PBE0@PBE predicts that Ba2LaTaO6 [R-3, no. 148] (under 16 GPa) has a theoretical energy band gap of 6.1 eV.
In experiments on Al2O3 (corundum, R-3c), the formation enthalpy is -1670 kJ/mol, or -3.462 eV/atom (293 K). LAK predicts that Al2O3 [R-3] (remark: doubtful: it includes the strain energy of another functional's geometry) has a ΔHf of -3.2 eV per atom.
SCAN predicts that LuPtNiSi2 [I4mm] has a near-Fermi-level density of states (DOS, window half-width ≈ 0.2 eV) of 0.393 states/eV per atom.
When In0.25Ga0.75As (alloy, F-43m) is measured, the band gap is 1.18 eV (film, strained on GaAs, optical measurement). WC gives InGa3As4 [P-43m] (on the lattice of Al3InAs4) a theoretical energy band gap of 0.0 eV.
MACE-MPA-0 (machine-learned potential) gives LaC2 [I4/mmm, no. 139] (lattice fixed to that of YC2) (remark: without LO-TO splitting) a highest-frequency Γ mode without LO–TO splitting of 1717 1/cm.
PBE gives ScZnInO4 [R3m] (+4.5% shear strain between [0001] and [1-100]) a theoretical Eg (direct) of 1.680 eV.
GW (G0W0@PBEsol) predicts that CuPt-ordered GaAlAs2 (-2.25% uniaxial strain parallel to [0001]) has a theoretical energy band gap of 1.6 eV.
optB88-vdW predicts that TaWS4 [Cm] has a near-Fermi-level density of states (DOS, window half-width ≈ 0.2 eV) of 0.400 states/eV per atom.
PBE predicts that PtPd2 [Fmmm, no. 69] (remark: doubtful) has a near-Fermi-level density of states (DOS, window half-width ≈ 0.4 eV) of 1.620 states/eV per atom.
EAM (force field) predicts that L10 AuCu [P4/mmm, no. 123] (+2% (001) biaxial strain, out-of-plane dimension fixed) (remark: doubtful: it relaxed to a cell whose proportions differ from the given one's by over 8%; without LO-TO splitting) has a highest-frequency Γ mode without LO–TO splitting of 180 1/cm.
PBE predicts that TmFeSb3 [Pbcm, no. 57] (remark: 4f levels left out) has a theoretical gap between occupied and unoccupied bands at the sampled k-points (may overestimate the band gap, reported as 0 below 0.1 eV) of 0.00 eV.
SevenNet-l3i5+D3(BJ) (machine-learned potential) gives CdHg2Zn3S6 [Cm, no. 8] an isotropic shear modulus μ (Hill approximation) of 17.98 GPa, a modulus of elasticity (Hill average) of 49.33 GPa, a polycrystalline Poisson's ratio ν (Hill average) of 0.372, a longitudinal sound velocity vl (polycrystalline) of 3.987 km/s, a transverse wave speed cT in a polycrystalline solid of 1.799 km/s and a Debye temperature from elastic constants of 214.0 K.
PBE predicts that In2AsSb [P3m1] has a ΔHf of -0.1 eV per atom.
PBEsol predicts that B2NP [P3m1, no. 156] (+3% uniaxial strain parallel to [0001]) (remark: without LO-TO splitting) has a highest-frequency Γ mode without LO–TO splitting of 892 1/cm.
MACE-MPA-0 (machine-learned potential) predicts that MoOs2Al [Fm-3m, no. 225] has an isotropic shear modulus μ (Hill approximation) of 89.57 GPa, a modulus of elasticity (Hill average) of 248.3 GPa, a c11 of 437.5 GPa, a c12 of 327.2 GPa, a c44 of 123.9 GPa and a polycrystalline Poisson's ratio ν (Hill average) of 0.386.
LDA predicts that Cd3MnAs2I2 [P3m1] (spins ferromagnetic) has a ΔHf of -0.1 eV per atom.
PBE predicts that Pd5CoSi2Ge [Amm2, no. 38] (remark: doubtful: it includes the strain energy of another functional's geometry) has a ΔHf of -0.5 eV per atom.
PBEsol gives Mg2TiHfO6 [R3, no. 146] (remark: doubtful) a direction-averaged hole mass mh (harmonic mean) of 2.571 m_e.
r2SCAN gives Cd4SSe2Te [P3m1, no. 156] (-0.75% (0001) biaxial strain) a strain energy of 1.060 meV per atom and a mean biaxial stress (tension positive) of -0.619 GPa.
PBE gives Rb2CrTlF6 [Fm-3m, no. 225] a highest spin magnetic moment among all atomic sites of 2.829 μ_B.
Experimentally, TlCl (cubic, Pm-3m) has a band gap of 3.2 eV. HSE06@PBE gives TlCl [Cmcm, no. 63] a theoretical energy band gap of 3.0 eV.
WC gives W3MoS4Se4 [Pmm2, no. 25] (under 2 GPa) a theoretical Eg (direct) of 0.928 eV.
PBE predicts that Nb3Co8Al [R3m, no. 160] has a net magnetic moment μ of 0.2 μB/atom.
MACE-MPA-0 (machine-learned potential) predicts that GeAl2HfO6 [P4/mmm, no. 123] has an average volume per atom of 10 A^3/atom.